First-principles data

Crystal  Case  Method  Remark  Result
the aqueous cleavage of the Ge-Ge bond of Ge(GeH3)(OH)2-GeH3 (a cluster model of germanium) by HF2⁻  2 further explicit waters, etchant at 1 mol/L, direct path with no adduct  PBE0-D3(BJ)/SMD//B3LYP-D4  this method missed its lab check; ωB97M-V's barriers for Ge and SiGe are far above those from measured etch rates  Gibbs free energy barrier at 25 °C (largest rise from the reactants or any preceding minimum) 119.5 kJ/mol; log10 k (Eyring, per bond, k in s⁻¹, 25 °C, 1 M etchant) -8.1
splitting of the Si(OH)-Si bond by OH⁻ at a (111)-type corner atom of a water-solvated ten-atom silicon cage with dangling bonds saturated by hydrogen  with 3 extra explicit water molecules and 1 M etchant, via an associative route  ωB97M-V/C-PCM//B3LYP-D4  this method missed its lab check  Gibbs free energy barrier at 25 °C (largest rise from the reactants or any preceding minimum) 57.6 kJ/mol; log10 k (Eyring, per bond, k in s⁻¹, 25 °C, 1 M etchant) 2.7
the aqueous cleavage of the Ti-N bond of TiF3-NHTi(OH)3 (a cluster model of the oxidised surface of a nitride of Ti) by HF  3 further explicit waters, etchant at 1 mol/L, a path on which the metal first binds the new group  ωB97M-V/SMD//B3LYP-D4  this method missed its lab check; the metal has fewer neighbors than in many solids, so may react far more easily than its film; the metal may hold too few waters; ωB97M-V's barriers on metals are below measured ones; forms with a further bridge, which can be much lower, were left out  Gibbs free energy barrier at 25 °C (largest rise from the reactants or any preceding minimum) 34.8 kJ/mol; log10 k (Eyring, per bond, k in s⁻¹, 25 °C, 1 M etchant) 6.7
the aqueous oxidation of the Si-H bond of Si(OSiH3)(SiH3)2-H (a cluster model of silicon's native oxide) by H2SO5  3 further explicit waters, etchant at 1 mol/L, its parts already together, one-step oxidation  ωB97M-V/SMD//B3LYP-D4  this method missed its lab check  Gibbs free energy barrier at 25 °C (largest rise from the reactants or any preceding minimum) 134.1 kJ/mol; log10(k$_{Eyring}$/s⁻¹) per bond at 25 °C with 1 mol/L pre-associated etchant -10.7
aqueous cleavage of the Al-O bond of Al(OH)2(H2O)-OSi(OH)3 (a cluster model of a silicate of Al) by acetic acid  3 additional explicit water molecules, 1 M etchant, alternative to the lowest pathway found, incoming group binds to the metal first  r2SCAN-D4/SMD//B3LYP-D4  this method missed its lab check; the metal has fewer neighbors than in many solids, so may react far more easily than its film; the metal may hold too few waters; ωB97M-V's barriers on metals are below measured ones; forms with a further bridge, which can be much lower, were left out  Gibbs free energy barrier at 25 °C (largest rise from the reactants or any preceding minimum) 47.7 kJ/mol
acid-promoted Sc-O bond hydrolysis of Sc(OH)$_{2}$(H$_{2}$O)-OSi(OH)$_{3}$ by H$_{3}$O⁺ in aqueous solution (cluster model of Sc silicate)  explicit solvation by 3 extra waters, 1 molar etchant, hydrolytic mechanism  r2SCAN-D4/SMD//B3LYP-D4  this method missed its lab check; the metal has fewer neighbors than in many solids, so may react far more easily than its film; the metal may hold too few waters; ωB97M-V's barriers on metals are below measured ones; forms with a further bridge, which can be much lower, were left out  Gibbs free energy barrier at 25 °C (largest rise from the reactants or any preceding minimum) 49.7 kJ/mol; log10 k (Eyring, per bond, k in s⁻¹, 25 °C, 1 M etchant) 4.1
aqueous-phase silicon–nitrogen bond scission by H$_{2}$PO$_{4}$⁻ in silicon oxynitride modeled as the Si(OSiH$_{3}$)$_{2}$(NH$_{2}$)-NHSiH$_{3}$ cluster  3 additional explicit waters, etchant concentration 1 mol/L, associative mechanism, alternative to the lowest-energy path located  ωB97M-V/C-PCM//B3LYP-D4  this method missed its lab check; ωB97M-V's Si-N barriers are far below those from measured etch rates  Gibbs free energy barrier at 25 °C (largest rise from the reactants or any preceding minimum) 43.6 kJ/mol
the aqueous cleavage of the Ge-Si bond of Ge(OH)2-Si on an edge of a ten-atom cage cut from silicon and capped with H, as on a (100) face, with Si elsewhere (a cluster model of SiGe) by water  3 further explicit waters, in pure water, an alternative to the lowest path found, associative path  ωB97M-V/SMD//B3LYP-D4  this method missed its lab check; ωB97M-V's barriers for Ge and SiGe are far above those from measured etch rates  Gibbs free energy barrier at 25 °C (largest rise from the reactants or any preceding minimum) 132.9 kJ/mol